formula, space group, method, remark, result
CuFeP2O7, P1, PBEsol+U, signs depend on the cell's orientation, e14 coefficient 0.29 C/m2; e16 coefficient -0.35 C/m2; e21 coefficient 0.06 C/m2; e22 coefficient -0.15 C/m2; e23 coefficient -0.12 C/m2; e25 coefficient -0.26 C/m2
AgGaTeSe, I212121, r2SCAN+rVV10 and r2SCAN, signs depend on the cell's orientation, e14 coefficient 0.19 C/m2; e25 coefficient 0.30 C/m2; e36 coefficient -0.01 C/m2